Computed values

Crystal & Space group & System & Theory & Shortest O-Nb distance [Å] & Distance of O from the nearest ideal C site (a vacated one) [Å] & Distance of O from the nearest vacated Nb site [Å] \\
\hline
columbium carbide (NbC) & Fm$\bar{3}$m & O bound to the Nb vacancy, O coordinated to 5 Nb, host C in off-lattice positions & r²SCAN & 2.22 & 0.17 & 2.4 \\